## As₇Ga₆In in R3m, with the lattice vectors of InGa₆P₇
r2SCAN meta-GGA results
theoretical energy gap: 1.1 eV

## Ba₂LaNbO₆ in C2/m, +3% [010] uniaxial strain, lateral dimensions fixed
B1WC results
theoretical energy gap: 4.4 eV

## Pd2Te3 in R-3m
HSE06+D3(BJ) results
theoretical energy gap: 0.0 eV

## PbTe₂ in I4/mcm
r2SCAN meta-GGA results
theoretical energy gap: 0.0 eV

## F₈TlV in Amm2, +2% [001] uniaxial strain, lateral dimensions fixed
r2SCAN meta-GGA results
theoretical energy gap: 2.0 eV

## Hg₂Mg₆S₇Se in P3m1
HSE06 hybrid DFT results
theoretical energy gap: 2.2 eV

## C9H8BrNS in P-1, at 0.5 GPa
r²SCANh results
remark: doubtful: the cells may differ in a second way, such as a distortion that only some of them made, so their differences needn't come from the stated change
theoretical energy gap: 2.8 eV

## Ag2SnSiTe4 in P1, +4.5% uniaxial strain along [010], other dimensions held
r²SCANh results
theoretical energy gap: 0.7 eV

## LiAgCrO4 in I-4
mBJ results
theoretical energy gap: 2.0 eV

## CdCu₄S₆Sn in P2/m
HSE06 hybrid DFT results
theoretical energy gap: 0.0 eV

## AlAsPTl in I4₁md
HSE06 hybrid DFT results
theoretical energy gap: 0.0 eV

## Co₄Ni₄Pt in I4/mmm, -1.2% axial strain in the [100] direction
r2SCAN meta-GGA results
theoretical energy gap: 0.0 eV

## Au₂CeSi₂ in I4/mmm
HISS results
theoretical energy gap: 0.0 eV
measured: band gap = 0 eV (a metal, no gap)

## Sb₂Se₂Te in R3̄m, -1% axial strain in the [0001] direction
B3LYP+SOC results
theoretical energy gap: 0.9 eV

## AgGaTeS in I212121
HSE03 results
theoretical energy gap: 1.4 eV

## PdSn3P4 in Pc
BEEF-vdW results
theoretical energy gap: 0.0 eV